First-principles data

According to DFT-r2SCAN, CaCuAg2Al2 [Cmmm] has a Drude plasma energy ħΩ_p of 5.24 eV, a √⟨v_F²⟩ of 7.78 ×10⁵ m/s, an electrical resistivity times electron MFP of 15.7 ×10⁻¹⁶ Ω m², a plasma frequency along the direction where it is lowest of 4.07 eV, a plasma frequency along the direction where it is highest of 6.45 eV and a ρλ product along the best axis of 11.8 ×10⁻¹⁶ Ω m².

According to DFT-r2SCAN, rhombohedral Ti$_3$Nb$_3$Ir$_2$ [R32, No. 155] has a Drude plasma energy ħΩ_p of 3.50 eV, a √⟨v_F²⟩ of 3.65 ×10⁵ m/s, an electrical resistivity times electron MFP of 15.5 ×10⁻¹⁶ Ω m², a plasma frequency along the direction where it is lowest of 3.43 eV, a plasma frequency along the direction where it is highest of 3.63 eV and a ρλ product along the best axis of 14.1 ×10⁻¹⁶ Ω m².

At the DFT-r2SCAN level, rhombohedral Sc$_4$PdZnAl$_2$ [R$\bar{3}$m, No. 166] shows a Drude plasma energy ħΩ_p of 3.23 eV, a √⟨v_F²⟩ of 4.09 ×10⁵ m/s, an electrical resistivity times electron MFP of 20.1 ×10⁻¹⁶ Ω m², a plasma frequency along the direction where it is lowest of 3.19 eV, a plasma frequency along the direction where it is highest of 3.25 eV and a ρλ product along the best axis of 19.8 ×10⁻¹⁶ Ω m².

At the DFT-r2SCAN level, Zn8As5P [F-43m] shows a Drude plasma energy ħΩ_p of 3.03 eV, a √⟨v_F²⟩ of 4.32 ×10⁵ m/s and an electrical resistivity times electron MFP of 25.2 ×10⁻¹⁶ Ω m².

According to DFT-r2SCAN, La12Co5Sb [Immm] has a Drude plasma energy ħΩ_p of 1.83 eV, a √⟨v_F²⟩ of 2.10 ×10⁵ m/s, an electrical resistivity times electron MFP of 33.7 ×10⁻¹⁶ Ω m², a plasma frequency along the direction where it is lowest of 1.49 eV, a plasma frequency along the direction where it is highest of 2.04 eV and a ρλ product along the best axis of 27.3 ×10⁻¹⁶ Ω m².

According to DFT-r2SCAN, hexagonal Zr$_6$PtBi$_2$ [P$\bar{6}$2m, No. 189] has a Drude plasma energy ħΩ_p of 3.17 eV, a √⟨v_F²⟩ of 3.69 ×10⁵ m/s, an electrical resistivity times electron MFP of 18.6 ×10⁻¹⁶ Ω m², a plasma frequency along the direction where it is lowest of 1.72 eV, a plasma frequency along the direction where it is highest of 4.91 eV and a ρλ product along the best axis of 7.85 ×10⁻¹⁶ Ω m².

At the DFT-r2SCAN level, orthorhombic SrMgSi$_2$ [Pnma, No. 62] shows a Drude plasma energy ħΩ_p of 2.28 eV, a √⟨v_F²⟩ of 3.90 ×10⁵ m/s, an electrical resistivity times electron MFP of 39.8 ×10⁻¹⁶ Ω m², a plasma frequency along the direction where it is lowest of 1.78 eV, a plasma frequency along the direction where it is highest of 2.89 eV and a ρλ product along the best axis of 25.6 ×10⁻¹⁶ Ω m².

At the DFT-r2SCAN level, V2RuPt [C2/m] shows a Drude plasma energy ħΩ_p of 2.27 eV, a √⟨v_F²⟩ of 2.62 ×10⁵ m/s, an electrical resistivity times electron MFP of 28.6 ×10⁻¹⁶ Ω m², a plasma frequency along the direction where it is lowest of 2.01 eV, a plasma frequency along the direction where it is highest of 2.57 eV and a ρλ product along the best axis of 21.9 ×10⁻¹⁶ Ω m².